Computed values

Q: What does RPBE//r2SCAN+rVV10 give for the reaction C4H9S* → C4H8 + SH* at a full inhibitor layer of butanethiol (bound by BuSH → C4H9S* + ½ H2; 5.6 per nm²) on Cu(110) (clean surface) (supercell area of 1.08 nm²) (remark: r2SCAN+rVV10 missed its lab check on layers' densities and losses; other bonds change too)?
A: The activation barrier is 1.64 eV.

Task: estimate the r2SCAN+rVV10 result for tricarbonyl(trimethylenemethane)ruthenium adsorbed on a full inhibitor layer of diethyl disulfide (bound by Et2S2 → 2 C2H5S*; 2.8 per nm²) on bare TiN(100) (1.78 nm² cell) (remark: not checked against measurements; its electronic state is in doubt).
Answer: molecular adsorption energy (negative if bound) -0.49 eV

Task: estimate the transition-state theory on HSE06-D3(BJ)//r2SCAN+rVV10 result for the reaction O-[C10H23Si]* + HfCl4 → O-HfCl3* + [C10H23Si]Cl at a full inhibitor layer of (dimethylamino)dimethyl(octyl)silane (bound by SiMe2(nOct)(NMe2) + H* → SiC10H23* + C2H7N; 2.8 per nm²), less one molecule per cell, on amorphous SiO2 with 4.1 OH per nm² (1.45 nm² cell, gas at 10 Pa) (remark: not checked against measurements; an unconfirmed saddle; one patch of a glass that a learned potential made; the reference layer relaxed to a lower form; the separated products may be too high; the slab has a lower form; with estimated vibrations).
Answer: log10 of the net rate per site in s⁻¹, ignoring competing reactions (150 °C) -14.9, log10 of the net rate per site in s⁻¹, ignoring competing reactions (250 °C) -12.0 and log10 of the net rate per site in s⁻¹, ignoring competing reactions (350 °C) -10.2

Task: estimate the transition-state theory on HSE06-D3(BJ)//r2SCAN+rVV10 result for MoCl5 adsorbed on OH-terminated monoclinic HfO2(-111) (2.3 terminal and 2.3 bridging OH nm⁻²) (supercell area of 1.31 nm²) (remark: not checked against measurements; includes a rearrangement of the surface).
Answer: Arrhenius activation energy of molecular desorption (250 °C) 3.44 eV, log10 of the rate constant of molecular desorption in s⁻¹ (150 °C) -23.6, log10 of the rate constant of molecular desorption in s⁻¹ (250 °C) -15.7, log10 of the rate constant of molecular desorption in s⁻¹ (350 °C) -10.4 and log10 of the rate constant of molecular desorption in s⁻¹ (450 °C) -6.6

Q: What does rev-vdW-DF2//r2SCAN+rVV10 give for the reaction MoF6 → MoF5* + F* at a full inhibitor layer of butylphosphonic acid (bound by BuPO3H2 → PC4H10O3* + ½ H2; 5.4 per nm²) on W(110) (clean surface) (supercell area of 1.48 nm²) (remark: not checked against measurements; the inhibitors move aside, over an unknown barrier)?
A: The reaction energy (from the separated reactants to the adsorbed products) is 0.03 eV.

Q: What does transition-state theory on optB88-vdW//r2SCAN+rVV10 give for the reaction CH3S* → CH3* + S* at a full inhibitor layer of methanethiol (bound by MeSH → CH3S* + ½ H2; 6.3 per nm²) on Ru(0001) (clean surface) (supercell area of 1.57 nm²) (remark: r2SCAN+rVV10 missed its lab check on layers' densities and losses; the product can fall back, so it assumes a further step that takes 1 s; the products may lie far above their lowest places; with estimated vibrations)?
A: The log10 of the net rate per site in s⁻¹, ignoring competing reactions (150 °C) is -0.3, the log10 of the net rate per site in s⁻¹, ignoring competing reactions (350 °C) is -0.4 and the log10 of the net rate per site in s⁻¹, ignoring competing reactions (450 °C) is -0.5.